Computed values

- antifluorite dilithium telluride (331): DFT-r2SCAN surface energy 0.34 J m-2
- chalcopyrite zinc tin diarsenide (103): DFT-r2SCAN surface energy 0.76 J m-2
- orthorhombic La3Ni2Ge2 (001) in Immm, spin polarization neglected: DFT-PBEsol surface energy 0.59 J m-2
- tetragonal Pd15PtCd4 (001) in P4/mmm: DFT-r2SCAN surface energy 1.42 J m-2
- orthorhombic MgCoGa (110) in Imma: DFT-PBEsol surface energy 1.47 J m-2
- NaPd5Si2 in Immm, (121) surface: DFT-r2SCAN surface energy 1.24 J m-2
- rhombohedral ZnAlAsS (11-20) in R3m: DFT-r2SCAN surface energy 0.66 J m-2
- SrSeO4 in I41/a, (101) surface: DFT-r2SCAN surface energy 0.63 J m-2
- hexagonal LiHo3GeS7 (11-21) in P63: DFT-r2SCAN surface energy 0.77 J m-2
- Ca3Pd6Bi5 in Immm, (012) surface: DFT-r2SCAN surface energy 0.62 J m-2
- monoclinic EuHfF7 (110) in P21/m: r2SCAN+rVV10 (remark: may be polar) surface energy 0.59 J m-2
- trigonal NaMn3Te6 (0001) in P-3m1: r2SCAN+rVV10 surface energy 0.26 J m-2
- Ca2NF in R-3m, (10-17) surface: DFT-r2SCAN surface energy 0.81 J m-2
- MgCu2-type ZrW2 (110): DFT-r2SCAN surface energy 3.19 J m-2
- TiSi2-type RuAl2 (101): DFT-r2SCAN surface energy 2.21 J m-2
- δ-Ni2Al3 (0001) in P-3m1, spin polarization neglected: DFT-r2SCAN surface energy 1.86 J m-2
- chalcopyrite ZnGeP2 in I-42d, (102) surface: r2SCAN+rVV10 surface energy 1.08 J m-2
- RhBO3 in R-3c, (10-14) surface: DFT-r2SCAN surface energy 1.40 J m-2
- MgGeP2 in I-42d, (103) surface: DFT-r2SCAN surface energy 0.89 J m-2
- inverse spinel nickel(II) aluminate (211) in Imma: r2SCAN+U surface energy 1.71 J m-2
- tetragonal NaLaNb2O7 (001) in I-4m2: DFT-r2SCAN (remark: may be polar) surface energy 1.44 J m-2
- tetragonal Mg4Rh3Au (100) in I4/mmm: DFT-r2SCAN surface energy 1.55 J m-2
- monoclinic silicon(IV) oxide (SiO2) in C2/m, (20-1)-oriented surface: DFT-r2SCAN surface energy 1.04 J m-2; vs measured: SiO2 (phase not stated): mean surface energy 0.307 J/m² (silica)
- LiBaP in P63/mmc, (10-13) surface: DFT-r2SCAN surface energy 0.68 J m-2